DFT results

Calculations on gaseous SnBrI2 (name: bromodiiodotin) with ωB97M-V//ωB97X-D3(BJ) yield a contribution of iodine 5p atomic orbitals to the molecular orbital that loses an electron on vertical ionization of 38 %, a contribution of tin 5p atomic orbitals to the molecular orbital that loses an electron on vertical ionization of 24 %, a contribution of tin 5s atomic orbitals to the molecular orbital that loses an electron on vertical ionization of 21 %, a contribution of bromine 4p atomic orbitals to the molecular orbital that loses an electron on vertical ionization of 13 % and an rms radius of the orbital vacated by ionization without geometry relaxation of 2.4 angstrom. With ωB97M-V//ωB97X-D3(BJ), we obtain for gaseous IF4 (name: iodine tetrafluoride) a contribution of iodine 5p atomic orbitals to the molecular orbital that loses an electron on vertical ionization of 46 %, a contribution of fluorine 2p atomic orbitals to the molecular orbital that loses an electron on vertical ionization of 45 %, a contribution of iodine 5s atomic orbitals to the molecular orbital that loses an electron on vertical ionization of 7 % and an rms radius of the orbital vacated by ionization without geometry relaxation of 1.6 angstrom. Calculations on gaseous SiHBrI2 (name: bromodiiodosilane) with ωB97M-V//ωB97X-D3(BJ) yield a contribution of iodine 5p atomic orbitals to the molecular orbital that loses an electron on vertical ionization of 97 % and an rms radius of the orbital vacated by ionization without geometry relaxation of 2.5 angstrom. With ωB97M-V//ωB97X-D3(BJ), we obtain for gaseous SO2I2 (name: diiododioxosulfur) a contribution of iodine 5p atomic orbitals to the molecular orbital that loses an electron on vertical ionization of 99 % and an rms radius of the orbital vacated by ionization without geometry relaxation of 2.4 angstrom. With ωB97M-V//ωB97X-D3(BJ), we obtain for gaseous IBr (name: iodine monobromide) a contribution of iodine 5p atomic orbitals to the molecular orbital that loses an electron on vertical ionization of 71 %, a contribution of bromine 4p atomic orbitals to the molecular orbital that loses an electron on vertical ionization of 29 % and an rms radius of the orbital vacated by ionization without geometry relaxation of 1.8 angstrom. Calculations on gaseous SnFI (name: fluoroiodotin) with ωB97M-V//ωB97X-D3(BJ) yield a contribution of iodine 5p atomic orbitals to the molecular orbital that loses an electron on vertical ionization of 69 %, a contribution of tin 5s atomic orbitals to the molecular orbital that loses an electron on vertical ionization of 14 %, a contribution of tin 5p atomic orbitals to the molecular orbital that loses an electron on vertical ionization of 11 %, a contribution of fluorine 2p atomic orbitals to the molecular orbital that loses an electron on vertical ionization of 4 % and an rms radius of the orbital vacated by ionization without geometry relaxation of 2.1 angstrom. With ωB97M-V//ωB97X-D3(BJ), we obtain for gaseous GeBrI (name: bromoiodogermylene) a contribution of iodine 5p atomic orbitals to the molecular orbital that loses an electron on vertical ionization of 56 %, a contribution of bromine 4p atomic orbitals to the molecular orbital that loses an electron on vertical ionization of 15 %, a contribution of germanium 4s atomic orbitals to the molecular orbital that loses an electron on vertical ionization of 13 %, a contribution of germanium 4p atomic orbitals to the molecular orbital that loses an electron on vertical ionization of 13 % and an rms radius of the orbital vacated by ionization without geometry relaxation of 2.2 angstrom. Calculations on gaseous AlBr2I (name: dibromoiodoaluminium) with ωB97M-V//ωB97X-D3(BJ) yield a contribution of iodine 5p atomic orbitals to the molecular orbital that loses an electron on vertical ionization of 85 %, a contribution of bromine 4p atomic orbitals to the molecular orbital that loses an electron on vertical ionization of 13 % and an rms radius of the orbital vacated by ionization without geometry relaxation of 2.0 angstrom. With ωB97M-V//ωB97X-D3(BJ), we obtain for gaseous GaI2 (name: gallium diiodide) a contribution of iodine 5p atomic orbitals to the molecular orbital that loses an electron on vertical ionization of 48 %, a contribution of gallium 4s atomic orbitals to the molecular orbital that loses an electron on vertical ionization of 30 %, a contribution of gallium 4p atomic orbitals to the molecular orbital that loses an electron on vertical ionization of 17 %, a weight of the vertical-ionisation hole orbital outside the span of the occupied free-atom shells of 5 % and an rms radius of the orbital vacated by ionization without geometry relaxation of 2.3 angstrom. With ωB97M-V//ωB97X-D3(BJ), we obtain for gaseous MoO2ClI (name: chloroiododioxomolybdenum) a contribution of iodine 5p atomic orbitals to the molecular orbital that loses an electron on vertical ionization of 92 %, a contribution of oxygen 2p atomic orbitals to the molecular orbital that loses an electron on vertical ionization of 6 % and an rms radius of the orbital vacated by ionization without geometry relaxation of 1.6 angstrom. With ωB97M-V//ωB97X-D3(BJ), we obtain for gaseous [InI3]2 (name: indium triiodide dimer) a contribution of iodine 5p atomic orbitals to the molecular orbital that loses an electron on vertical ionization of 98 % and an rms radius of the orbital vacated by ionization without geometry relaxation of 2.9 angstrom. With ωB97M-V//ωB97X-D3(BJ), we obtain for gaseous BMeI2 (name: diiodo(methyl)borane) a contribution of iodine 5p atomic orbitals to the molecular orbital that loses an electron on vertical ionization of 99 % and an rms radius of the orbital vacated by ionization without geometry relaxation of 2.4 angstrom. With ωB97M-V//ωB97X-D3(BJ), we obtain for gaseous ReI2 (name: rhenium diiodide) a contribution of iodine 5p atomic orbitals to the molecular orbital that loses an electron on vertical ionization of 69 %, a contribution of rhenium 5d atomic orbitals to the molecular orbital that loses an electron on vertical ionization of 30 % and an rms radius of the orbital vacated by ionization without geometry relaxation of 2.6 angstrom. Calculations on gaseous CI2 (name: diiodomethylene) with ωB97M-V//ωB97X-D3(BJ) yield a contribution of iodine 5p atomic orbitals to the molecular orbital that loses an electron on vertical ionization of 46 %, a contribution of carbon 2p atomic orbitals to the molecular orbital that loses an electron on vertical ionization of 36 %, a contribution of carbon 2s atomic orbitals to the molecular orbital that loses an electron on vertical ionization of 16 % and an rms radius of the orbital vacated by ionization without geometry relaxation of 2.0 angstrom. With ωB97M-V//ωB97X-D3(BJ), we obtain for gaseous GeMeI2 (name: diiodo(methyl)germanium) a contribution of iodine 5p atomic orbitals to the molecular orbital that loses an electron on vertical ionization of 36 %, a contribution of germanium 4p atomic orbitals to the molecular orbital that loses an electron on vertical ionization of 36 %, a contribution of germanium 4s atomic orbitals to the molecular orbital that loses an electron on vertical ionization of 15 %, a contribution of carbon 2p atomic orbitals to the molecular orbital that loses an electron on vertical ionization of 7 % and an rms radius of the orbital vacated by ionization without geometry relaxation of 2.2 angstrom. With ωB97M-V//ωB97X-D3(BJ), we obtain for gaseous CClBr2I (name: dibromochloroiodomethane) a contribution of iodine 5p atomic orbitals to the molecular orbital that loses an electron on vertical ionization of 80 %, a contribution of bromine 4p atomic orbitals to the molecular orbital that loses an electron on vertical ionization of 20 % and an rms radius of the orbital vacated by ionization without geometry relaxation of 2.0 angstrom. Calculations on gaseous POI2 (name: diiodooxophosphorus) with ωB97M-V//ωB97X-D3(BJ) yield a contribution of iodine 5p atomic orbitals to the molecular orbital that loses an electron on vertical ionization of 44 %, a contribution of phosphorus 3p atomic orbitals to the molecular orbital that loses an electron on vertical ionization of 21 %, a contribution of oxygen 2p atomic orbitals to the molecular orbital that loses an electron on vertical ionization of 17 %, a contribution of phosphorus 3s atomic orbitals to the molecular orbital that loses an electron on vertical ionization of 14 % and an rms radius of the orbital vacated by ionization without geometry relaxation of 2.2 angstrom. Calculations on gaseous RuI(CO)3 (name: tricarbonyliodoruthenium) with ωB97M-V//ωB97X-D3(BJ) yield a contribution of iodine 5p atomic orbitals to the molecular orbital that loses an electron on vertical ionization of 75 %, a contribution of ruthenium 4d atomic orbitals to the molecular orbital that loses an electron on vertical ionization of 16 %, a contribution of carbon 2p atomic orbitals to the molecular orbital that loses an electron on vertical ionization of 5 % and an rms radius of the orbital vacated by ionization without geometry relaxation of 2.1 angstrom. With ωB97M-V//ωB97X-D3(BJ), we obtain for gaseous PtI (name: platinum monoiodide) a contribution of iodine 5p atomic orbitals to the molecular orbital that loses an electron on vertical ionization of 79 %, a contribution of platinum 5d atomic orbitals to the molecular orbital that loses an electron on vertical ionization of 20 % and an rms radius of the orbital vacated by ionization without geometry relaxation of 1.8 angstrom. Calculations on gaseous SiI3 (name: triiodosilyl radical) with ωB97M-V//ωB97X-D3(BJ) yield a contribution of iodine 5p atomic orbitals to the molecular orbital that loses an electron on vertical ionization of 49 %, a contribution of silicon 3p atomic orbitals to the molecular orbital that loses an electron on vertical ionization of 30 %, a contribution of silicon 3s atomic orbitals to the molecular orbital that loses an electron on vertical ionization of 18 % and an rms radius of the orbital vacated by ionization without geometry relaxation of 2.3 angstrom. Calculations on gaseous GeH3I (name: iodogermane) with ωB97M-V//ωB97X-D3(BJ) yield a contribution of iodine 5p atomic orbitals to the molecular orbital that loses an electron on vertical ionization of 94 %, a contribution of hydrogen 1s atomic orbitals to the molecular orbital that loses an electron on vertical ionization of 6 % and an rms radius of the orbital vacated by ionization without geometry relaxation of 1.6 angstrom. With ωB97M-V//ωB97X-D3(BJ), we obtain for gaseous ZnEtI (name: ethyliodozinc) a contribution of iodine 5p atomic orbitals to the molecular orbital that loses an electron on vertical ionization of 98 % and an rms radius of the orbital vacated by ionization without geometry relaxation of 1.5 angstrom. Calculations on gaseous BHI2 (name: diiodoborane) with ωB97M-V//ωB97X-D3(BJ) yield a contribution of iodine 5p atomic orbitals to the molecular orbital that loses an electron on vertical ionization of 99 % and an rms radius of the orbital vacated by ionization without geometry relaxation of 2.2 angstrom. With ωB97M-V//ωB97X-D3(BJ), we obtain for gaseous SiBrI3 (name: bromotriiodosilane) a contribution of iodine 5p atomic orbitals to the molecular orbital that loses an electron on vertical ionization of 100 % and an rms radius of the orbital vacated by ionization without geometry relaxation of 2.7 angstrom.